Calculated properties

r²SCAN+rVV10 run on hexagonal VB₂ (101̄2)/monoclinic ScTaO₄ (111̄) junction (remark: this method failed a lab check: work of separation) finished: work of separation = 1.79 J/m²
r²SCAN+rVV10 run on TiN (001) on ZrSi₂ (001) finished: work of separation = 1.75 J/m², work of adhesion (at most twice the metal's surface energy) = 1.75 J/m², contact angle = 91 degrees, spacing = 1.88 Å
r²SCAN+rVV10 run on TiO₂ (112) [I4₁/amd]/monoclinic La₂Si₂O₇ (011) junction finished: work of separation = 0.49 J/m², shortest distance across = 2.54 Å, interface dipole = 1.46 eV
r²SCAN+rVV10 run on face-centered cubic Pt (111)/simple cubic Po (100) junction finished: work of separation = 2.11 J/m², shortest distance across = 2.71 Å, contact potential = 1.23 eV
r²SCAN+rVV10 run on Ir (111) on YF₃ (010) (remark: this method failed a lab check: a work of adhesion's change between two substrates) finished: work of separation = 0.41 J/m², work of adhesion (at most twice the metal's surface energy) = 0.41 J/m², contact angle = 149 degrees
r²SCAN+rVV10 run on hexagonal BN (0001)/rhombohedral AgInO₂ (011̄2) junction finished: work of separation = 0.48 J/m², shortest distance across = 1.58 Å, interface dipole = 0.16 eV
r²SCAN+rVV10 run on Fm-3m NbC(100) on Pnma GdScO3(001) (remark: this method failed a lab check: work of separation) finished: work of separation = 1.92 J/m²
r²SCAN+rVV10 run on R-3m PtCoO2(0001) on P42/mnm TaO2(100) finished: work of separation = 3.86 J/m², shortest distance across = 2.04 Å, contact potential = 0.80 eV
r²SCAN+rVV10 run on Zn (0001) on N-terminated Ta₂N (1̄21̄1) finished: work of separation = 2.12 J/m², contact angle = 0 degrees, spacing = 1.44 Å
r²SCAN+rVV10 run on δ-TaNi₃ (001)/wurtzite-kesterite Ag₂ZnSiS₄ (010) junction (remark: this method failed a lab check: work of separation) finished: work of separation = 1.64 J/m²
r²SCAN+rVV10 run on cubic LiCl (100)/tetragonal Zr₃GeO₈ (001) junction finished: work of separation = 1.04 J/m², shortest distance across = 1.92 Å, interface dipole = -0.66 eV
r²SCAN+rVV10 run on tetragonal YSi₂ (103)/tetragonal NbRu (110) junction finished: work of separation = 3.51 J/m², shortest distance across = 2.31 Å, contact potential = -0.18 eV